## RbKCuAs in P21/m
SOGGA results
remark: doubtful: it includes the strain energy of another functional's geometry
ΔEf: -0.24 eV per atom

## UNiP₂ in P4/nmm
rMS-RPBEl results
remark: doubtful: it includes the strain energy of another functional's geometry
ΔEf: -0.70 eV per atom

## Sn3SiO in Cmcm
r2SCAN results
ΔEf: -0.01 eV per atom

## TiPt₆Sn in P4/mmm
r2SCAN results
ΔEf: -0.67 eV per atom